{"compound": "hexagonal GeSb4Te7", "space_group": "P-3m1", "system": "-1% biaxial strain in the (0001) plane", "method": "rev-vdW-DF2", "lattice parameter a [Å]": 4.267, "unit cell dimension c [Å]": 23.85, "density ρ [g/cm3]": 6.415, "mean distance to the closest neighbouring atom [Å]": 3.023, "shortest bond length from Sb to its first coordination sphere [Å]": 3.014, "largest Sb–ligand distance in the first coordination shell [Å]": 3.187, "measured": "unstrained GeSb4Te7 (hexagonal, P-3m1): a = 4.21, c = 23.65 Å; unstrained GeSb4Te7 (trigonal, P-3m1): density 6.503 g/cm³ (calculated from lattice parameters)"}
{"compound": "half-Heusler ZrPdSn", "system": "-1.5% biaxial strain in the (111) plane", "method": "GW (G₀W₀@PBE)", "computed minimum vertical band gap [eV]": 1.471}